Calculated properties

* Mo3TiSe2Te6 [No. 156], [1-100] axis strained uniaxially by +2%: HSE06 DOS near EF (about ±0.4 eV) 0.122 states/eV per atom
* CuAuAgSbSe4 [No. 82]: r2SCAN+D4 DOS near EF (about ±0.4 eV) 0.344 states/eV per atom, alloy formation enthalpy from the I-42m parent compounds Ag2CuSbSe4 and Au2CuSbSe4 1.424 meV per atom
* ScZrSb [No. 129]: r2SCAN+D3(BJ)+SOC DOS near EF (about ±0.4 eV) 0.828 states/eV per atom, alloy formation enthalpy from the P4/nmm parent compounds Sc2Sb and Zr2Sb 60.44 meV per atom
* ScTe2 [No. 2]: rev-vdW-DF2 DOS near EF (about ±0.4 eV) 0.220 states/eV per atom
* VTa [No. 129], (4+4) SL: r²SCAN DOS near EF (about ±0.4 eV) 1.331 states/eV per atom
* Al3Hf6CN2 [No. 12]: r2SCAN+SOC DOS near EF (about ±0.4 eV) 0.288 states/eV per atom
* Au3Co2NiO6 [C2/m]: AM05 (remark: not the ground state) DOS near EF (about ±0.4 eV) 0.461 states/eV per atom, spin polarisation of the electronic states near the Fermi level 26.32 %, maximum local spin moment 0.815 Bohr magnetons
* ordered Sn0.4Si0.5Ge0.1 [No. 44]: PBEsol DOS near EF (about ±0.4 eV) 0.108 states/eV per atom, VRH shear modulus G 36.81 GPa, Young's modulus E in the Hill approximation 92.63 GPa, largest normal-mode wavenumber at the simulation cell's Brillouin-zone center 415.5 1/cm, alloy formation enthalpy from the Imm2 parent compounds Sn2Si3 and Sn2Ge3 3.556 meV per atom, ν (Hill average) 0.258
* ordered YTiSn0.75Ge0.25 [No. 107]: PBEsol DOS near EF (about ±0.4 eV) 1.101 states/eV per atom, spin polarisation of the electronic states near the Fermi level -2.77 %, maximum local spin moment 0.169 Bohr magnetons
* VNbSc2Si2 [No. 115]: r²SCAN DOS near EF (about ±0.4 eV) 0.600 states/eV per atom, spin polarisation of the electronic states near the Fermi level 9.61 %, largest normal-mode wavenumber at the simulation cell's Brillouin-zone center 364.8 1/cm, alloy formation enthalpy from the P4/nmm parent compounds ScNbSi and ScVSi -3.667 meV per atom
* MgPtIn [F-43m]: PBEsol DOS near EF (about ±0.4 eV) 0.429 states/eV per atom
* PtPd5La4Ca2 [No. 139]: HSE06 DOS near EF (about ±0.4 eV) 0.479 states/eV per atom, alloy formation enthalpy from the P4/mmm parent compounds CaLa2Pd3 and CaLa2Pt3 -9.676 meV per atom